Calculated properties

Co2Ni2Cu3 [Imm2]; MACE-MPA-0 (machine-learned potential); lowest ω_opt(Γ) (< 0 if imaginary) 72.33 cm^-1
Ga4N2AsSb [Pmm2]; DFT-r2SCAN; lowest ω_opt(Γ) (< 0 if imaginary) -104.2 cm^-1